crystal  space group  system  functional  result
tetragonal Pb₈Te (001) surface  No. 139  10.0 Å film  r2SCAN  surface energy σ 0.26 J/m2
monoclinic CoNiW₂ (010) surface  No. 12  5.5 Å film  HSE06  calculated VBM–CBM gap 0.00 eV
orthorhombic BaO₂Zn (100) surface  No. 33  9.5 Å film  HSE06  surface energy σ 0.47 J/m2
cubic IrNb₃  No. 223  substitutional Pb on the Ir site (PbIr), 1 in 8  r2SCAN+SOC  substitution energy E_sub 2.68 eV
Mo3Sb  Pm-3n  -  r2SCAN  νH 0.308; longitudinal wave velocity of the polycrystalline aggregate 6.034 km s⁻¹; transverse elastic wave velocity in the polycrystal 3.178 km s⁻¹; elastic-constant Debye temperature TD 415.3 K
tetragonal Mg₇NiO₈  No. 123  neutral Mg vacancy (VMg) (site 1 of 4), 32-atom cell  r2SCAN+rVV10  net spin magnetic moment per cell 2 μB; max. atomic spin moment ms 1.195 μB
rhombohedral F₆RbRu (112̄0) surface  No. 166  7.8 Å film  HSE06  average nearest-neighbor distance ⟨dNN⟩ 1.992 Å; slab thickness d between the centres of the outermost atoms 6.679 Å; separation of the closest pair of atoms 1.837 Å
Pb2CdTe3  Immm  (001) surface, 19.9 Å film  HISS  ionization potential (IP) 4.89 eV